{"compound": "GeTe₂", "space_group": "I-42d, No. 122", "method": "G0W0 from HSE06 with spin-orbit coupling", "signed inversion gap at the G0W0 level (negative when bands are inverted) [eV]": 1.38, "G0W0 class margin [eV]": 1.38}
{"compound": "CaSn₄Te₅", "space_group": "I4/mmm, No. 139", "method": "G0W0 from HSE06 with spin-orbit coupling", "signed inversion gap at the G0W0 level (negative when bands are inverted) [eV]": 0.74, "G0W0 class margin [eV]": 0.74}
{"compound": "BiO₂", "space_group": "C2/c, No. 15", "method": "G0W0 from HSE06 with spin-orbit coupling", "signed inversion gap at the G0W0 level (negative when bands are inverted) [eV]": 3.46, "G0W0 class margin [eV]": 3.46}
{"compound": "chalcopyrite LiInSe₂", "space_group": "I-42d, No. 122", "method": "G0W0 from HSE06 with spin-orbit coupling", "signed inversion gap at the G0W0 level (negative when bands are inverted) [eV]": 3.20, "G0W0 class margin [eV]": 3.20}